{"formula": "Na₃Ag₃Ga₈", "sg": "Immm", "xc": "isotropic Eliashberg theory in r2SCAN", "isotropic Migdal–Eliashberg critical temperature [K]": 1.0}
{"formula": "YPt₂In", "sg": "P6₃/mmc", "xc": "isotropic Eliashberg theory in r2SCAN", "isotropic Migdal–Eliashberg critical temperature [K]": 0.4}